{"compound": "rhodium silicide", "space_group": "Pnma", "system": "Sn_{i} migration, axes b < a < c", "method": "r2SCAN", "tin Bader net charge in the minimum-energy state [e]": 0.76, "Sn magnetic moment in the lowest-energy configuration [μ_B]": 0, "relaxation volume Ω_rel of the lowest-energy state [Å3]": 24.3, "closest Sn-Rh contact in the lowest-energy structure [angstrom]": 2.56, "closest Sn-Si contact in the lowest-energy structure [angstrom]": 2.78}
{"compound": "Ru2Al3", "space_group": "I4/mmm", "system": "Sn migration by the vacancy mechanism, starting from Sn on Ru's site and a vacancy of Ru, whose lowest pair has Sn moved to Al's site", "method": "r2SCAN", "tin Bader net charge in the minimum-energy state [e]": -0.85, "Sn magnetic moment in the lowest-energy configuration [μ_B]": 0, "relaxation volume Ω_rel of the lowest-energy state [Å3]": 9.7, "closest Sn-Ru contact in the lowest-energy structure [angstrom]": 2.60, "closest Sn-Al contact in the lowest-energy structure [angstrom]": 2.70}
{"compound": "zinc-blende indium(III) phosphide", "space_group": "F-43m", "system": "tin–magnesium defect pair (Sn_{In}–Mg_{In}), charge 0, atom: Sn with 4 P at 2.50 to 2.53 Å, part of the defect", "method": "r2SCAN", "net Bader charge on Sn in the ground state [e]": 1.01}
{"compound": "bare Ge(100), with buckled dimers (p(2×2))", "system": "Sn atom (in C6H18N3Sn; bonded to 3 N) of reacted Sn(NMe2)4 (split into C6H18N3Sn (on Ge) and C2H6N (on Ge)), coverage 0.78 per nm²", "method": "r²SCAN on r²SCAN+rVV10 geometries", "remark": "other products may be lower", "Sn Bader charge (ground state) [e]": 1.19, "Bader charge on Sn in the core-hole state, including the charge of the hole [e]": 1.50, "change in adsorbate Bader electron population from the ground state to the core-hole state (overestimates electron transfer)": 0.29}
{"compound": "interstitial Sn in amorphous Ta3N5", "system": "charge +4, mean over cells", "method": "r2SCAN", "remark": "a learned potential made the glass", "Bader charge of Sn in the initial state of the migration [e]": 2.19, "total magnetic moment in the initial state of migration [μ_B]": 0.0, "closest-atom distance from Sn at the starting site for migration [angstrom]": 2.04, "initial-state strain energy of the glass matrix for migration [eV]": 3.97}
{"compound": "bare, unpassivated (001) surface of the C54 polymorph of TiSi2", "system": "Sn atom (bonded to 2 N, and to 2 Si of the surface) of intact adsorbed Sn(NMe2)4, coverage 0.64 per nm²", "method": "r²SCAN on r²SCAN+rVV10 geometries", "remark": "the thin slab distorts; the surface is metastable, as it has a lower form; partly dissociated, with a bond stretched by over 18%; at best metastable, as a reacted form is lower", "Sn Bader charge (ground state) [e]": 1.57, "Bader charge on Sn in the core-hole state, including the charge of the hole [e]": 1.50, "change in adsorbate Bader electron population from the ground state to the core-hole state (overestimates electron transfer)": 0.98}